Computed values

1. nickel monophosphide (NiP) in Pbca, at the r2SCAN equilibrium geometry, lattice constants ordered a < c < b: r2SCAN specific Sharvin conductance, (111) plane 0.283 ×10¹⁵ S/m²
2. Ruddlesden-Popper Sr3Ti2O7 with 1 Sr replaced by La and 1 Ti replaced by Al per 2 formula units, lowest arrangement found, stress-free, space group Amm2, the ideal Ruddlesden-Popper cell's axes a ≤ b: PBEsol on r2SCAN+rVV10 geometries (remark: not checked against measurements) average titanium Born charge along a 6.54 e, average Z*bb(Ti) 6.54 e, mean titanium Born dynamical charge along c 5.59 e, average aluminum Born charge along a 3.84 e, average Z*bb(Al) 3.84 e, mean aluminum Born dynamical charge along c 3.42 e
3. scandium monosilicide (ScSi) in Cmcm, vacancy on the Sc sublattice (V(Sc)): r2SCAN + transition-state theory with r2SCAN vibrations (remark: this method missed its lab check on diffusion in compounds) log10 of the defect diffusion coefficient along the c axis in cm²/s at 300 °C -21.1
4. CaTiO3 perovskite with 2 Ga on Ti sites and 1 oxygen vacancy per 8 f.u., minimum-energy configuration among those sampled, fully optimized, Pm symmetry, a ≤ b ≤ c in pseudocubic notation, monodomain, clamped-cell response at 0 K: PBEsol (remark: the same calculation in r2SCAN+rVV10 missed its lab check; the cell is polar, so this may be a frozen ferroelectric's response; r2SCAN+rVV10 overestimates undoped CaTiO3's permittivity) dielectric constant along c between fields of ±1 MV/cm 145, electric-field-induced polarisation in the c direction at 1 MV/cm 12.77 μC cm⁻², energy storage density at 1 MV/cm along c 4.79 J/cm³
5. a-SiO2 (4.1 OH/nm²), band of the symmetric C-H stretch of CH3 bonded to C (one mode per cell) at the reacting site after the step O-H* + Si(nPr)Cl3 → O-Si(nPr)Cl2* + HCl, simulation cell of 1.5 nm²: PBEsol (remark: one small patch, and a learned potential made the glass; the product may have lower forms) average length of the stretching bonds 1.103 angstrom
6. tetragonal polymorph of Hf0.5Zr0.5O2 (P42/nmc) with titanium replacing 37.5% of the host cations, fully relaxed Ti12Hf10Zr10O64 supercell, one special quasi-random structure: LDA (remark: not checked against measurements; the tetragonal cell is distorted, and is tetragonal only on average) mean electronic dielectric constant 6.03
7. amorphous Si3N4 film surface with NH2 and NH site densities of 4.3 and 4.3 nm⁻², respectively, reaction Mo(C6H6)2 → Mo(C6H6)* + C6H6, supercell area of 1.16 nm²: HSE06-D3(BJ)//r2SCAN+rVV10 (remark: not checked against measurements; its edge-sharing tetrahedra may be unusually reactive; one patch of a glass that a learned potential made; the slab has a lower form) byproduct desorption energy, E_des 0.59 eV
8. InGaZnO4 (amorphous, low density, 4.75 g/cm³), O atom (bonded to 2 Ga and 1 Zn; 3.79 Å from the defect) at interstitial H (charge -1; as a hydroxyl; nearest metals Zn at 2.5 Å, In at 2.8 Å, Ga at 2.9 Å, In at 2.9 Å and Ga at 3.5 Å): HSE06 on r2SCAN geometries (remark: such values missed their lab check; a learned potential made the glass; it may ionize in a larger cell; metals trap two of the electrons, and in HSE06 such forms are almost never as stable as charge +1; includes a lasting rearrangement of the glass) ¹⁷O QCC (C_Q) 5.24 MHz